First-principles data

crystal & case & theory & remark & result \\
\hline
Si(110) with a single fluorine atom chemisorbed on each first-layer silicon atom & etch step (*Si)(*SiF)2SiF + F2(g) → (*SiF)2SiF2 + *SiF (F2 breaking the Si-Si back bond), A_cell = 1.25 nm² & r2SCAN+rVV10 & - & product-state Si-F distance, shorter of the two newly formed bonds 1.59 Å; d(Si-F) of the newly formed bond in the product, longer of two 1.64 Å \\
β-Si₃N₄(0001) with surface group densities of 6.0 nm⁻² for NH₂ and 6.0 nm⁻² for NH & etch step (*N)2Si(OH)2 + HF(g) → (*N)SiF(OH)2 + *NH (HF breaking the Si-N back bond; once the site has reacted with 1 H2O; the site also has a dative bond to *NH2), A_cell = 1.50 nm² & r2SCAN+rVV10 & includes the relief of any strain from the step before; other bonds change too & product Si-F bond length (new bond) 1.61 Å; product N-H bond length (new bond) 1.01 Å \\
α-quartz SiO2(10-10) with 7.6 vicinal silanols per nm² & etch step (*O)3Si(OH) + HF(g) + H2O(g) → (*O)2SiF(OH) + *OH + H2O(g) (HF breaking the Si-O back bond, with H2O as the proton's relay), 1.31 nm² cell & r2SCAN+rVV10 & - & product Si-F bond length (new bond) 1.57 Å; product O-H bond length (new bond) 0.97 Å \\
a-Si₂N₂O slab carrying 1.7 NH₂, 3.4 OH and 3.4 NH per nm² of surface & etch step (*N)(*O)2Si(NH2) + HF(g) + NH3(g) → (*N)(*O)2SiF + NH3(g) + NH3(g) (HF replacing NH2, with NH3 as the proton's relay), attack on the 1.71 Å bond of the Si with pre-reaction bonds to O (1.63, 1.64 Å) and N (1.71, 1.72 Å), in a cell of 1.18 nm² & r2SCAN+rVV10 & its edge-sharing tetrahedra may be unusually reactive; one patch of a glass that a learned potential made; one site of one small amorphous model; the surface is metastable, as it has a lower form & product Si-F bond length (new bond) 1.59 Å \\